DFT results

crystal, system, functional, remark, result
freestanding (010)-oriented monoclinic HfO2 (P21/c) thin film with a thickness of 3 cation layers, clean surface, r²SCAN+rVV10, the same calculation in HSE06 missed its lab check; it may have no barrier to the lower form; only metastable; the k-mesh can miss a band edge, "ionisation energy (from the bulk band edge, mean of both faces) 8.17 eV"
freestanding (100)-oriented tetragonal ZrO2 (P42/nmc) thin film with a thickness of 8 cation layers, "indices for (a, b, c) = (3.6, 3.6, 5.2) Å, 1 H2O(ads) per 37 Å² on each side", r²SCAN+rVV10, the same calculation in HSE06 missed its lab check; it may have no barrier to the lower form; sensitive to the arrangement of H; only metastable; the k-mesh can miss a band edge, "ionisation energy (from the bulk band edge, mean of both faces) 6.75 eV"
free-standing (100) slab of nonpolar orthorhombic (Pbcn) Hf0.5Zr0.5O2 with 6 cation layers, "Miller indices referred to a 4.9 × 5.7 × 5.2 Å cell, alternating Hf and Zr planes, under -1.5% biaxial strain, clean surfaces", HSE06 on r²SCAN+rVV10 geometries, this method missed its lab check; it may have no barrier to the lower form; only metastable; the k-mesh can miss a band edge, "ionisation energy (from the bulk band edge, face with the higher vacuum level) 9.15 eV; ionisation energy (from the bulk band edge, face with the lower vacuum level) 8.67 eV"